Calculated properties

crystal  space group  case  theory  result
orthorhombic Ni<sub>8</sub>CoFe<sub>3</sub>  Pmmm, #47  (100) biaxial strain, ε = -2.25%  EAM (force field)  strain energy per atom 6.083 meV per atom; average in-plane stress (σ<sub>xx</sub> + σ<sub>yy</sub>)/2 (tensile > 0) -4.155 GPa
WZ indium phosphide  -  (0001) in-plane biaxial strain of +2%, no out-of-plane cell relaxation  GFN1-xTB (tight binding)  strain energy per atom 9.833 meV per atom; average in-plane stress (σ<sub>xx</sub> + σ<sub>yy</sub>)/2 (tensile > 0) 2.837 GPa
trigonal silicon dicarbide  P-3m1, #164  (0001) in-plane biaxial strain of +1%, no out-of-plane cell relaxation  Tersoff (force field)  strain energy per atom 29.94 meV per atom; average in-plane stress (σ<sub>xx</sub> + σ<sub>yy</sub>)/2 (tensile > 0) 33.33 GPa
trigonal ZrMo<sub>2</sub>N<sub>3</sub>  P-3m1, #164  (0001) biaxial strain, ε = -2%  PET-MAD-S 1.6 (machine-learned potential)  strain energy per atom 16.26 meV per atom; average in-plane stress (σ<sub>xx</sub> + σ<sub>yy</sub>)/2 (tensile > 0) -12.47 GPa
tetragonal PtGe<sub>3</sub>Se<sub>3</sub>Te  P4/mmm, #123  +2% strain along [110], no Poisson relaxation  PET-OMAD-S (machine-learned potential)  strain energy per atom 2.947 meV per atom; σ (uniaxial, tension positive) 2.216 GPa
PbCdO<sub>2</sub>  -  freestanding sheet, both in-plane lattice constants changed by +2%  SevenNet-0+D3(BJ) (machine-learned potential)  strain energy per atom 5.538 meV per atom; mean in-plane 2D stress (positive = tensile) 0.995 N/m
orthorhombic ordered Mg<sub>0.5</sub>Zn<sub>0.5</sub>O  Pmn2<sub>1</sub>, #31  (001) biaxial strain, ε = -0.8%  AM05  strain energy per atom 0.757 meV per atom; average in-plane stress (σ<sub>xx</sub> + σ<sub>yy</sub>)/2 (tensile > 0) -1.415 GPa
10H-zinc sulphide  -  +3% strain along [11-20], no Poisson relaxation  PET-OMat-S (machine-learned potential)  strain energy per atom 6.525 meV per atom; σ (uniaxial, tension positive) 3.320 GPa
FeAl  Pm-3m  +1% biaxial strain in the (001) plane  MEAM (force field)  strain energy per atom 0.831 meV per atom; average in-plane stress (σ<sub>xx</sub> + σ<sub>yy</sub>)/2 (tensile > 0) 1.091 GPa
gray antimony (Sb)  -  (0001) biaxial strain, ε = +1%  DFT (PBE)  strain energy per atom 1.719 meV per atom; average in-plane stress (σ<sub>xx</sub> + σ<sub>yy</sub>)/2 (tensile > 0) 0.868 GPa
orthorhombic AlCoTaTi  Pmmm, #47  under +2.25% shear between [001] and [100]  PET-OMat-S (machine-learned potential)  strain energy per atom 1.114 meV per atom; shearing stress (τ) 1.033 GPa
rhombohedral ordered In<sub>0.5</sub>Ga<sub>1.5</sub>O<sub>3</sub>  R3, #146  (0001) biaxial strain, ε = -2%  PET-OMAD-S (machine-learned potential)  strain energy per atom 10.62 meV per atom; average in-plane stress (σ<sub>xx</sub> + σ<sub>yy</sub>)/2 (tensile > 0) -8.271 GPa
monoclinic ordered PbSn<sub>2</sub>S<sub>1.5</sub>Se<sub>1.5</sub>  P2/m, #10  (001) in-plane biaxial strain of +1.6%, no out-of-plane cell relaxation  MACE-MPA-0 (machine-learned potential)  strain energy per atom 4.575 meV per atom; average in-plane stress (σ<sub>xx</sub> + σ<sub>yy</sub>)/2 (tensile > 0) 1.625 GPa
B2 cesium hydride  -  under +2.25% shear between [110] and [001]  MACE-MPA-0 (machine-learned potential)  strain energy per atom 0.243 meV per atom; shearing stress (τ) 0.120 GPa
monoclinic ordered Sc<sub>0.6</sub>Al<sub>0.4</sub>N  C2/m, #12  +1.5% strain along [100], no Poisson relaxation  DFT (PBEsol)  strain energy per atom 3.129 meV per atom; σ (uniaxial, tension positive) 6.874 GPa
Ruddlesden-Popper ZrSr<sub>2</sub>O<sub>4</sub>  -  +0.5% uniaxial deformation along [110]  DFT (PBEsol)  strain energy per atom 0.164 meV per atom; σ (uniaxial, tension positive) 0.768 GPa